Calculated properties

Q: What does RPBE-D3//r²SCAN+rVV10 give for Hf(NEt2)4 adsorbed on amorphous SiO2 with 4.1 Si-CH3 per nm² (coverage 0.34 per nm², intact) (remark: not checked against measurements; one small patch, and a learned potential made the glass)?
A: The adsorption energy, defined as E(adsorbate/surface) − E(surface) − E(free adsorbate) is -0.85 eV.

Task: estimate the r²SCAN+rVV10 result for CoCp(CO)2 adsorbed on Si(100)-(2×1), with one F on each dimer atom (adsorbed without dissociation, 0.85/nm²) (remark: not checked against measurements; at best metastable, as a reacted form is lower in r2SCAN+rVV10).
Answer: adsorption energy, defined as E(adsorbate/surface) − E(surface) − E(free adsorbate) -0.62 eV

Q: What does RPBE-D3//r²SCAN+rVV10 give for ScCp3 adsorbed on hydroxylated α-Al2O3(0001), with 15.3 bridging OH per nm² (adsorbed without dissociation, 0.73/nm²) (remark: not checked against measurements)?
A: The adsorption energy, defined as E(adsorbate/surface) − E(surface) − E(free adsorbate) is -0.90 eV.

Q: What does r²SCAN+rVV10 give for HfCl4 on AlN(10-10) with every top Al capped by one OH and every top N capped by one H (adsorbed without dissociation, 1.08/nm²) (remark: not checked against measurements; the surface is metastable, as it has a lower form)?
A: The adsorption energy, defined as E(adsorbate/surface) − E(surface) − E(free adsorbate) is -2.44 eV.

Task: estimate the rev-vdW-DF2 result for SiH3I adsorbed on Ni/Si-terminated NiSi(010) (axes b < a < c) (remark: this method missed its lab check; some starts fell apart, so it may be short-lived).
Answer: energy of adsorption (negative = exothermic) -1.17 eV and formation energy relative to SiH4(g), HI(g) and H2(g) -1.82 eV

Q: What does r²SCAN+rVV10 give for SiMe2Cl2 adsorbed on bare anatase TiO2(101) (adsorbed without dissociation, 0.86/nm²) (remark: not checked against measurements; at best metastable, as a reacted form is lower in r2SCAN+rVV10)?
A: The adsorption energy, defined as E(adsorbate/surface) − E(surface) − E(free adsorbate) is -0.85 eV.

Task: estimate the HSE06-D3//r²SCAN+rVV10 result for CO on 1L h-BN, free-standing (adsorbed without dissociation, 0.74/nm²) (remark: not checked against measurements).
Answer: adsorption energy, defined as E(adsorbate/surface) − E(surface) − E(free adsorbate) -0.13 eV

Task: estimate the RPBE-D3//r²SCAN+rVV10 result for WF6 on hydroxylated m-HfO2(-111) (2.3 terminal OH, 2.3 bridging OH, 2.3 H2O per nm²) (adsorbed without dissociation, 0.76/nm²) (remark: not checked against measurements; a bond of the surface opens).
Answer: adsorption energy, defined as E(adsorbate/surface) − E(surface) − E(free adsorbate) -1.28 eV

Q: What does optB88-vdW//rev-vdW-DF2 give for CHCCHCO adsorbed on the Si-terminated CoSi2(111) surface (remark: the same calculation in rev-vdW-DF2 missed its lab check)?
A: The energy of adsorption (negative = exothermic) is -3.02 eV and the formation energy relative to CH4(g), H2O(g) and H2(g) is 5.41 eV.

Q: What does RPBE//rev-vdW-DF2 give for MoOF* on Mo(321) (remark: the same calculation in rev-vdW-DF2 missed its lab check)?
A: The energy of adsorption (negative = exothermic) is -5.09 eV and the ΔE_form (ref. Mo(s), HF(g), H2O(g), H2(g)) is -2.25 eV.

Q: What does RPBE-D3//r²SCAN+rVV10 give for SF6 adsorbed on monolayer MoS2 (freestanding) (adsorbed without dissociation, 0.72/nm²) (remark: not checked against measurements)?
A: The adsorption energy, defined as E(adsorbate/surface) − E(surface) − E(free adsorbate) is -0.20 eV.

Q: What does r²SCAN+rVV10//rev-vdW-DF2 give for CH3CH2OH on Ru(0001) precovered with 1.3 ethylbenzene molecules per nm² (1.59 nm² cell, PhEt: ethylbenzene) (remark: the same calculation in rev-vdW-DF2 missed its lab check on clean surfaces)?
A: The energy of adsorption (negative = exothermic) is -0.85 eV.